First-principles data

| compound | space group | case | functional | remark | result |
|---|---|---|---|---|---|
| o-phase Hf$_{0.5}$Zr$_{0.5}$O$_{2}$ with W(001) top and bottom electrodes and 6.0 added O per nm² | - | Zr atom (bonded to 7 O at 2.05 to 2.49 Å; 2.3 Å from the defect's centre; 3.0 Å into the orthorhombic Hf0.5Zr0.5O2 from the electrode's outer plane that the polarization points towards) at an O vacancy (2.1 Å into the orthorhombic Hf0.5Zr0.5O2 from the electrode's outer plane that the polarization points towards) in a stack | LAK ΔSCF on r²SCAN geometries | atoms' shifts narrowly missed their lab check; one small model of the interface; the stack has a lower, rebuilt form; without the defect, a final state screened by an electron from the metal, up to 1 eV under the poorly screened one; a final state screened by an electron from the metal, up to 1 eV under the poorly screened one | Zr 3d chemical shift relative to the same atom in the absence of the defect 0.31 eV |
| a-TiSi$_{2}$O$_{6}$ | - | one Kr atom, at one cell's bottleneck, in a ring of 4 Ti, 4 Si and 8 O atoms, centred 1.81 Å from the nearest atom of the undisturbed glass, closest contact Kr to O 2.78 Å | rev-vdW-DF2 on r²SCAN+rVV10 geometries | not checked against measurements; a learned potential made the glass; bonds of the glass change | E$_{a}$ for permeation (highest transition state on the easiest route through the glass vs. the free gas) 2.06 eV; diffusion barrier (highest point on the lowest-barrier path through the glass, relative to the lowest-energy site) 2.32 eV |
| decomposition of surface-bound SiH$_{2}$I$_{2}$ to surface-bound SiH$_{2}$I and I on Si-terminated PtSi(011) (b < a < c) bearing an Si precoverage of 15.8 per nm² | - | slab cell with a surface area of 1.58 nm² | r²SCAN+rVV10//rev-vdW-DF2 | the same calculation in rev-vdW-DF2 missed its lab check on clean surfaces' barriers; the surface itself rearranges; the layer rearranges into a lower form than its reference; the search may have missed a lower arrangement of the layer | reverse reaction barrier with respect to separately adsorbed products 1.51 eV |
| amorphous In-Ga oxide (In:Ga = 1:2) | - | O atom (bonded to 3 Ga at 1.84 to 1.93 Å), defect-free, quenched sample 7 | LAK on r²SCAN geometries | such values missed their lab check; a learned potential made the glass | ¹⁷O C_Q 6.29 MHz |
| GeO$_{2}$/Ge(001) stack | - | O atom (bonded to 2 Ge at 1.73 to 1.75 Å with an angle of 129°; 2.7 Å from the defect's centre; 4.0 Å into the amorphous GeO2 from the interface) at an O vacancy (charge 0; 1.5 Å into the amorphous GeO2 from the interface) in a stack | PBEsol ΔSCF on HSE06 geometries | atoms' shifts narrowly missed their lab check; one small model of the interface | core-level shift (CLS) of O 1s from its mean binding energy inside the pristine (defect-free) amorphous GeO$_{2}$ -0.49 eV; initial-state contribution to the O 1s core-level shift relative to the mean line position inside defect-free amorphous GeO$_{2}$ -0.19 eV; final-state term in ΔE$_{B}$(O 1s), taking the interior mean of the defect-free amorphous GeO$_{2}$ as zero -0.30 eV |
| uncovered 4H-SiC(11$\bar{2}$0) | - | etch step Cl2(g) → 2 Cl (each on 1 Si) (Cl2 breaking its Cl-Cl bond), 1.07 nm² slab cell | HSE06-D3(BJ)//r²SCAN+rVV10 | not checked against measurements | binding energy of the reactant on the surface before reaction (negative if bound) -0.60 eV |
| interstitial Ni in amorphous GeSe | - | q = +2, ensemble mean over amorphous models, lowest-energy site in each | r2SCAN meta-GGA | this method missed its lab check; a learned potential made the glass | nearest-neighbor distance of Ni 2.30 angstrom |
| niobium disilicide | P6$_{2}$22 | Ti at the Si position | optB86b-vdW on r²SCAN geometries | not checked against measurements | defect formation energy of dissolved Ti, chemical potentials fixed by bulk Ti and bulk Si 0.95 eV |
| reaction Ru(Me-amd)2(CO)2* → Ru(CH3NC(CH3)NCH2)(Me-amd)(CO)2* + H* on Ru/Si-terminated CsCl-type RuSi(110) | - | Me-amd: N,N'-dimethylacetamidinate | harmonic transition-state theory on RPBE//rev-vdW-DF2 | the barrier may be too low, as DFT didn't follow the whole path | log10 of the backward rate constant in site⁻¹ s⁻¹ at 300 °C and unit coverages -2.1; log10 of the reaction probability per gas-surface collision at 300 °C -31.5 |
| adsorbed Al(CH$_{3}$CH(CH$_{2}$)CH$_{3}$)F$_{2}$ on the Al-terminated (10$\bar{1}$1) facet of Ni$_{2}$Al$_{3}$ | - | - | detailed balance with unit sticking on optB88-vdW//rev-vdW-DF2 | the same calculation in rev-vdW-DF2 missed its lab check on binding energies | log10 of the thermal desorption rate constant k$_{des}$ in s⁻¹ at 200 °C -8.7; log10 of the thermal desorption rate constant k$_{des}$ in s⁻¹ at 300 °C -4.0; log10 of the thermal desorption rate constant k$_{des}$ in s⁻¹ at 400 °C -0.8 |
| clean W(110) | - | F atom (bonded to 3 W of the surface) of reacted CF2 (split into CF (on W) and F (on W)), at a coverage of 0.88/nm² | r²SCAN ΔSCF on r²SCAN+rVV10 geometries | its lab check passed, but had no case like this; other products may be lower | F 1s core-level binding energy relative to E$_{F}$ (calibrated against one experimental peak) 684.87 eV |
| reaction Ru(EtCp)2(g) + 1/2 [Al(N(CH3)2)3]2(g) → RuAl(s) + 2 cyclo[C(CHCH3)CHCHCHCH](g) + 3 CH3NCH2(g) + 5/2 H2(g) | - | - | ωB97M-V with measured sublimation enthalpies and rev-vdW-DF2's formation energy of the solid | this method missed its lab check | enthalpy of reaction at 298 K 6.60 eV |
| adsorbed B atom on B-precovered Rh(211), precoverage 10.3 × 10¹⁴ cm⁻² | - | slab cell with a surface area of 1.07 nm² | rev-vdW-DF2 | - | net Bader charge of the adsorbate -0.01 e; adsorption-induced work function shift Δφ 0.02 eV; largest harmonic frequency of the adsorbed species 735 cm⁻¹ |
| gallium zinc oxide (amorphous, 1 Ga per 5 Zn) | - | O atom (bonded to 5 Zn at 1.92 to 2.47 Å), defect-free, melt-quenched sample 6 | r²SCAN with semicore states | such values missed their lab check; a learned potential made the glass; the sign means little, as η is near 1 | ¹⁷O C_Q 3.64 MHz |
| amorphous ZrSiO4 | - | one Ne atom, at one cell's lowest site, centred 2.82 Å from the nearest atom of the undisturbed glass, closest contact Ne to O 2.83 Å, at rest | r²SCAN+rVV10 | a learned potential made the glass | Bader topological charge of Ne -0.02 e; max. glass-atom displacement 0.03 angstrom; strain energy E$_{strain}$ of the host glass 0.00 eV |
| ordered In$_{0.25}$Al$_{0.75}$P | P$\bar{4}$3m | Re at the Al position, ordered phase of the alloy | r²SCAN with HSE06 band edges | - | most positive stable charge 2 e; lowest stable net charge -1 e |
| adsorbate-free monoclinic ZrO$_{2}$($\bar{1}$11) surface | - | ordered monolayer of the phosphonic acid C12H11O3P (R-PO(OH)2 → RPO3H* + H*, R = biphenyl-4-yl, H* on a surface anion), surface density 2.25 molecules per nm², 1 in each cell | optB88-vdW on rev-vdW-DF2 geometries | not checked against measurements; protons moved, so the layer isn't quite the equation's product | ΔE$_{rxn}$ per molecule (vs uncoated surface + gas, negative if favourable) -3.87 eV |
| rutile GeO2 | P42/mnm | Fe on Ge's site, net spin 4 μB at charge 0 and 5 μB at charge -1, in a metastable form at charge 0 | DD-r²SCAN + one-dimensional multiphonon theory with HSE06 coupling | from an extrapolated curve; other routes probably dominate; such values missed their lab check badly, and real capture can be far faster | hole capture cross-section σ$_{p}$ at room temperature via direct multiphonon emission, defect charge q = -1 before capture 2.3e-21 cm² |
| amorphous oxide with a metal composition of In:Ga:Zn = 2:3:1 | - | In atom (bonded to 5 O; 3.65 Å from the defect) at interstitial H (charge +1; as a hydroxyl; nearest metals Ga at 2.5 Å, In at 2.7 Å, In at 2.9 Å, Zn at 3.1 Å and Ga at 3.1 Å) | r2SCAN meta-GGA | such values missed their lab check, which had only other elements; a learned potential made the glass | ¹¹⁵In quadrupolar coupling constant C_Q -236 MHz; asymmetry parameter η of the electric field gradient tensor 0.32 |
| F interstitial in 10:1:1 (In:Ga:Zn) amorphous In-Ga-Zn oxide | - | site where it relaxes to a fluoride ion in charge state -1, F coordinated to two In atoms at 2.04 and 2.08 Å, E$_{F}$ at the CBM, relative to ½F$_{2}$ | HISS | a learned potential made the glass; not checked against measurements; one site in one model | defect formation energy, q = -1 -3.67 eV |
| nickel monosilicide | Pnma | vacancy-assisted Rh migration, Ni sublattice, paired with V_Ni, lattice parameters b < a < c | PBEsol on r²SCAN geometries | not checked against measurements | binding energy of the solute–vacancy pair (positive values mean binding) 0.04 eV |
| B4 zinc monoxide | - | Pd at the Zn position, defect charge +1, spin moment 3 μ$_{B}$, concentration 1·10²⁰ cm⁻³, neglecting scattering by free electrons and holes | HSE06 (partly with r²SCAN force constants) + T-matrix and Boltzmann transport | the same calculation in r2SCAN missed its lab check on dopants that give free carriers; the defect's scattering is probably a little low; leaves out scattering by the defect's spin or reorientation; the longest shear waves are probably too slow | average phonon-defect relaxation rate 1/τ at 0.5 THz, force-constant change only 0.013 ns⁻¹; average phonon-defect relaxation rate 1/τ at 1 THz, force-constant change only 0.16 ns⁻¹ |
| the gas-phase ligand exchange Ru(CH3)Cp(CO)2 + SiH3N(CH3)2 → Ru(N(CH3)2)Cp(CO)2 + SiH3CH3 | - | - | transition-state theory with Eckart tunneling on ωB97M-V//ωB97X-D3(BJ) | not checked against measurements | log10 k at 100 °C (high-pressure limit, k in cm³ molecule⁻¹ s⁻¹) -51.4; log10 k at 200 °C (high-pressure limit, k in cm³ molecule⁻¹ s⁻¹) -44.1; log10 k at 300 °C (high-pressure limit, k in cm³ molecule⁻¹ s⁻¹) -39.3; log10 k at 400 °C (high-pressure limit, k in cm³ molecule⁻¹ s⁻¹) -35.8 |
| HfSiO4 | I41/amd | N on O's site next to Y on Hf's site, charge 0, spin 1, about Cs symmetry, nucleus: O with 1 Si at 1.62 Å, 1 Hf at 2.18 Å and 1 Y at 2.25 Å, 2.67 Å from the atom with the most spin | DD-PBE0 on HSE06 geometries | - | isotropic ¹⁷O hyperfine constant A$_{iso}$ -4.68 MHz; axial component of the ¹⁷O hyperfine tensor, (A∥ − A$_{iso}$)/2 -1.53 MHz; ¹⁷O C$_{Q}$ -3.04 MHz; net unpaired spin inside the atomic Voronoi polyhedron 0.018 electrons |